| formula | space group | system | theory | average DOS within approximately ±0.2 eV of the Fermi level [states/eV per atom] | mean magnitude of the group velocity on the Fermi surface [10⁵ m/s] | strain-induced change in total energy [meV atom⁻¹] | avg. in-plane stress (+ = tension) [GPa] |
|---|---|---|---|---|---|---|---|
| LiPdGa2 | Fm-3m | +0.8% biaxial strain in the (001) plane | DFT-PBEsol | 0.229 | 10.50 | 0.421 | 0.623 |